Calculated properties

Ni₂CoV (P4/mmm) by DFT (PBEsol) (remark: doubtful: the cell and its end members may not have kept one structure) => energy relative to the composition-weighted average of VCo₃ and VNi₃ in their Pm3̄m forms -36.84 meV/atom